DFT (r2SCAN) predicts that Ba₄PdGa₃ (Pmm2, No. 25) has a bulk modulus (K) of 25.1 GPa.

DFT (r2SCAN) gives Ta₁₀Ga₆N (P3̄1m, No. 162) a bulk modulus B0 of 209 GPa.